Computed values

pristine Ir(111), surface Ir atom (bonded to 9 Ir, and to Cl and Si of the adsorbate; level with the adsorbate-free surface's top heavy atom) beside reacted SiH2Cl2 (split into Cl2Si (on Ir) and 2 × H (on Ir)), surface coverage 0.98 nm⁻² by PBEsol ΔSCF on r2SCAN+rVV10 geometries (remark: its lab check passed, but had no case like this; other products may be lower) → Ir 4f7/2 core-electron binding energy (CEBE) from EF on a scale anchored to one measured line 60.47 eV, Ir 4f7/2 relative binding energy (substrate line set to zero) -0.34 eV